Simulation summary

- first intermediate in the aqueous cleavage of the Al-O bond of Al(OH)2(H2O)-OSi(OH)3 (a cluster model of a silicate of Al) by two HF, 3 further explicit waters, etchant at 1 mol/L, its parts already together, a path on which the metal first binds the new group; at this point: with the bond whole and a new group other than water on the metal: B3LYP-D4/C-PCM Al–O distance to the leaving group 1.745 Å, new Al–F bond length 1.717 Å, bond angle between the newly attached and departing groups 123 degrees
- gaseous Al(O)Me, name: methyloxoaluminium: ωB97X-D3(BJ) interatomic distance d(Al-O) 1.595 Å, interatomic distance d(Al-C) 1.933 Å, θ_C-Al-O 180 degrees
- gaseous Al(OiPr)3: PBE0-D3(BJ) Al-O internuclear separation (center-ligand) 1.684 Å, intrinsic atomic orbital charge on the central Al 1.41 e, Bader charge of the central Al atom 2.52 e
- gaseous Al(OAc)⁺, doublet, cation of: (acetato)aluminium: ωB97X-D3(BJ) center-to-ligand Al-O separation 1.831 Å, O–Al–O angle 72 degrees
- transition state of the gas-phase reaction Al(CH3CH(CH3)O)(CH3)2 + HOSiH2OSiH2OH → Al(OSiH2OSiH2OH)(CH3)2 + CH3CH(CH3)OH, singlet path; path: proton relay through the neighboring OH; second reactant: a molecular model of a pair of neighbouring silanols; surface modeled: silica: ωB97X-D3(BJ) r(Al–O) for the bond being broken 1.85 Å, MBO(Al–O) for the breaking bond 0.69, H-O distance (shorter breaking bond) 1.09 Å, H-O Mayer bond order (shorter breaking bond) 0.63, H-O distance (longer breaking bond) 1.24 Å, H-O Mayer bond order (longer breaking bond) 0.47
- gaseous Al(OMe)⁺, doublet, cation of: methoxoaluminium: ωB97X-D3(BJ) interatomic distance d(Al-O) 1.597 Å
- second transition state in the aqueous cleavage of the Al-O bond of Al(OH)2(H2O)-OSi(OH)3 (a cluster model of a silicate of Al) by F⁻, 3 further explicit waters, etchant at 1 mol/L, a path on which the metal first binds the new group; at this point: 2 H transfers: B3LYP-D4/C-PCM Al–O distance to the leaving group 1.957 Å, modulus of the imaginary frequency ω_i 220 cm⁻¹
- gaseous Al(OMe)2, name: dimethoxoaluminium: ωB97X-D3(BJ) center-to-ligand Al-O separation 1.695 Å, O–Al–O angle 118 degrees
- fourth transition state in the aqueous cleavage of the Al-O bond of Al(OH)2(H2O)-OSi(OH)3 (a cluster model of a silicate of Al) by oxalic acid, 3 further explicit waters, etchant at 1 mol/L, a path on which the metal first binds the new group; at this point: Al-O breaks: B3LYP-D4/C-PCM Al–O distance to the leaving group 3.043 Å, modulus of the imaginary frequency ω_i 38 cm⁻¹
- gaseous AlOF⁻, doublet, anion of: fluorooxoaluminium: ωB97X-D3(BJ) interatomic distance d(Al-O) 1.638 Å, interatomic distance d(Al-F) 1.713 Å, θ_F-Al-O 131 degrees
- the gas-phase protolysis AlF3 + CH3OH → Al(CH3O)F2 + HF: ωB97X-D3(BJ) distance between the newly bonded Al and O atoms in the first product 1.67 Å, Mayer bond order (MBO) of the newly formed Al–O bond in the first product 1.24, Hirshfeld atomic charge of aluminum in product 1 0.80 e, length of the newly formed H–F bond in the second product 0.93 Å, H-F Mayer BO (bond formed, product 2) 0.97
- the reactant complex of the gas-phase ligand exchange Al(CH3CH(CH3)O)(CH3)2 + AlH3 → AlH(CH3)2 + AlH2(CH3CH(CH3)O), singlet: ωB97X-D3(BJ) r_Al–O (bond cleaved in the reaction) 1.70 Å, Mayer bond index of the Al-O bond that the reaction cleaves 1.16, r_Al–H (bond cleaved in the reaction) 1.72 Å, Mayer bond index of the Al-H bond that the reaction cleaves 0.49, Al-H internuclear distance for the bond formed in going from reactants to products 1.74 Å, MBO(Al–H) for the bond formed during the reaction 0.43
- gaseous AlOCl2⁻, singlet, anion of: dichlorooxoaluminium: ωB97X-D3(BJ) interatomic distance d(Al-O) 1.619 Å, center-to-ligand Al-Cl separation 2.162 Å, Cl–Al–Cl angle 104 degrees, θ_Cl-Al-O 128 degrees
- the second transition state in the aqueous cleavage of the Al-O bond of [Al(OH)3-OSi(OH)3]⁻ (a cluster model of a silicate of Al) by H3PO4, 3 further explicit waters, etchant at 1 mol/L, a path on which the metal first binds the new group; at this point: 2 H transfers: B3LYP-D4/C-PCM Al–O distance to the leaving group 1.922 Å, modulus of the imaginary frequency ω_i 269 cm⁻¹
- the gas-phase reaction Al(CH3CH(CH3)O)(CH3)2 + cyclo[CH2SiH2CH2SiH2] → Al(CH2SiH2CH2SiH2OCH(CH3)2)(CH3)2, second reactant: a molecular model of a carbosilane ring of two Si; surface modeled: a low-k organosilicate: ωB97X-D3(BJ) (remark: the new group bends back onto the metal, which a surface may not allow; the bond is only partly broken in the product) Al–O distance in the product (broken bond) 1.98 Å, MBO(Al···O) for the cleaved bond in the product 0.40, Al–C internuclear separation for the product's new bond 1.99 Å, product Mayer bond order for the newly created Al–C bond 0.90, Si–O internuclear separation for the product's new bond 1.70 Å, product Mayer bond order for the newly created Si–O bond 0.86
- transition state 2 of the aqueous-phase Al(OH)2(H2O)-OAl(OH)2(H2O) + H2SO4 reaction (Al–O scission, cluster model of Al2O3), 3 further explicit waters, etchant at 1 mol/L, its parts already together, a path on which the metal first binds the new group; at this point: Al-O breaks and 2 H transfers: B3LYP-D4/C-PCM Al–O distance to the leaving group 2.203 Å, modulus of the imaginary frequency ω_i 519 cm⁻¹
- third transition state in the aqueous cleavage of the Al-O bond of Al(OH)2(H2O)-OAl(OH)2(H2O) (a cluster model of Al2O3) by HO2⁻ (keeping its O-O bond), 3 further explicit waters, etchant at 1 mol/L, a path on which the metal first binds the new group; at this point: 3 H transfers: B3LYP-D4/C-PCM Al–O distance to the leaving group 1.730 Å, modulus of the imaginary frequency ω_i 251 cm⁻¹
- gas-phase reaction Al(CH3CH(CH3)O)(CH3)2 + Si(NH2)4 → Al(CH3)2(NH2) + Si(NH2)3(OCH(CH3)2), second reactant: a molecular model of an amino group; surface modeled: silicon nitride: ωB97X-D3(BJ) internuclear separation of the reacting Al–O bond in the first reactant 1.70 Å, Mayer bond order of the first reactant's reacting aluminum–oxygen bond 1.14, q(Al) (Hirshfeld, reactant 1) 0.61 e, separation between the Si and N atoms of the second reactant's reacting bond 1.72 Å, Mayer bond order (MBO) of the reactive Si–N bond in the second reactant 1.18, net atomic charge of Si in the second reactant from Hirshfeld analysis 0.46 e
- the reactant complex of the gas-phase ligand exchange Cu(acac)2 + AlH3 → CuH(acac) + AlH2(acac), doublet; acac: acetylacetonate: ωB97X-D3(BJ) Al-O internuclear distance for the bond formed in going from reactants to products 1.91 Å, MBO(Al–O) for the bond formed during the reaction 0.48
- transition state in the aqueous cleavage of the Al-O bond of [Al(OH)3-OSi(OH)3]⁻ (a cluster model of a silicate of Al) by acid hydrolysis with H3O⁺, 3 further explicit waters, etchant at 1 mol/L, hydrolysis; at this point: Al-O breaks: B3LYP-D4/C-PCM Al–O distance to the leaving group 2.809 Å, modulus of the imaginary frequency ω_i 46 cm⁻¹
- gaseous Al(OEt)3⁻, doublet, anion of: triethoxoaluminium: ωB97X-D3(BJ) center-to-ligand Al-O separation 1.763 Å, O–Al–O angle 109 degrees
- gaseous Al(O)H, name: hydridooxoaluminium: ωB97X-D3(BJ) interatomic distance d(Al-O) 1.592 Å, interatomic distance d(Al-H) 1.563 Å, θ_H-Al-O 180 degrees
- intermediate species in Al–O bond rupture via F⁻ attack on AlF2(H2O)-OAl(OH)2(H2O) (a molecular model of Al2O3) in aqueous medium, 3 further explicit waters, etchant at 1 mol/L, a path on which the metal first binds the new group; at this point: with the bond whole and a new group other than water on the metal: B3LYP-D4/C-PCM Al–O distance to the leaving group 1.942 Å
- aqueous Al–O cleavage intermediate of Al(OH)F(H2O)-OAl(OH)2(H2O) (cluster model for Al2O3) with HCl as the attacking reagent, 3 further explicit waters, etchant at 1 mol/L, its parts already together, a path on which the metal first binds the new group; at this point: with the bond whole and a new group other than water on the metal: B3LYP-D4/C-PCM Al–O distance to the leaving group 1.900 Å, new Al–Cl bond length 2.357 Å, bond angle between the newly attached and departing groups 87 degrees